First-principles data

Compound	System	Functional	Closest O-Cu approach [Å]	Oxygen solute charge by Bader partitioning [e]	Normal expansion relative to the clean grain boundary [Å]
O segregated to the Σ11 (113)[11̄0] symmetric tilt GB in face-centred cubic Cu	interstitial solute, areal density 4.72 nm⁻²	DFT (r2SCAN)	1.97	-1.13	0.24